DFT results

## CoSn intermetallic [Pm-3m]
PET-OMat-S (machine-learned potential) results
bulk modulus K: 115 GPa

## NaBi3 intermetallic [Pm-3m]
GGA-PBEsol results
bulk modulus K: 46 GPa

## B2 RuSc
r2SCAN meta-GGA results
bulk modulus K: 151 GPa

## NbSnC2 (niobium tin carbide) [P-3m1]
PET-OMAD-S (machine-learned potential) results
bulk modulus K: 136 GPa

## cubic indium nitride
optB88-vdW results
bulk modulus K: 112 GPa
measured: InN (wurtzite, P63mc): bulk modulus = 125.5 GPa (fitted with unusually high pressure derivative 12.7, angle-dispersive X-ray diffraction)

## Ga4S2SeTe [P3m1]
MACE-MPA-0+D3(BJ) (machine-learned potential) results
bulk modulus K: 28 GPa

## hexagonal diamond Si [P63/mmc]
GGA-PBEsol results
bulk modulus K: 94 GPa
measured: Si (diamond, Fd-3m): bulk modulus = 97.83 GPa (single crystal, from stiffness constants)

## BrCl5Rb6 [Cmmm]
PET-OMAD-S (machine-learned potential) results
bulk modulus K: 19 GPa